compound; symmetry; case; functional; remark; result
HfPd2Cu; Pmmn, orthorhombic; -; PET-OMAD-S (machine-learned potential); -; lowest optical-branch frequency at the BZ center (negative for an imaginary mode) 89.49 cm-1
BC8 Si; -; substitutional Ga impurity, substituted fraction x = 1/64; LDA; doubtful; "total spin magnetic moment of the cell 0.010 Bohr magnetons; largest single-site spin moment (m_max) 0.002 Bohr magnetons"